Simulation summary

Formula  Functional  Energy relative to the starting structure [eV]
SiO2: α-quartz with 1 N and 3 H added, in charge state +1, structure 74dbec  Ours   (PBEsol)  -5.96
Si: the Si(001) surface with 1 C, 2 Si and 2 H added, structure 4456b7  r2SCAN  -3.53
MoSe2: monolayer MoSe2 with 3 O and 1 H added, and 1 Se removed, structure bd8d10  Ours   (PBEsol)  0.16
ZrO2: monoclinic ZrO2 with 1 C added and 3 O removed, in charge state −1, structure f14154  Ours   (PBEsol)  -0.70
GaN: GaN with 1 C, 1 Mg and 1 H added, and 1 Ga and 1 N removed, in charge state −1, structure b07aed  Ours   (PBEsol)  -0.73
Ge: germanium with 2 N and 1 Si added, in charge state +2, structure 513b1f  r2SCAN  -3.99
SiC: 4H-SiC with 2 Al and 1 C added, and 3 Si removed, in charge state −2, structure de5e24  Ours   (PBEsol)  0.00
Cu: the Cu(100) surface with 1 Cu, 1 O and 1 H added, structure 43f370  r2SCAN  -0.31
Ru: the Ru(0001) surface with 1 N, 1 O, 1 Ru and 1 H added, structure c49d91  Ours   (PBEsol)  -0.38
Al2O3: α-Al2O3 with 2 N added and 1 O removed, in charge state −2, structure 861e49  Ours   (PBEsol)  -1.77
MgO: MgO with 1 B and 2 H added, and 1 Mg removed, in charge state +1, structure 54b2a8  Ours   (PBEsol)  -2.12
HfO2: polar orthorhombic HfO2 with 4 C and 1 N added, and 3 O removed, in charge state +1, structure 6e3ebc  Ours   (PBEsol)  -6.20
MoS2: monolayer MoS2 with 3 O and 1 Si added, structure 7c0b4d  Ours   (PBEsol)  0.59
TiN: the TiN(001) surface with 3 O added, structure 1fcab8  Ours   (PBEsol)  -3.22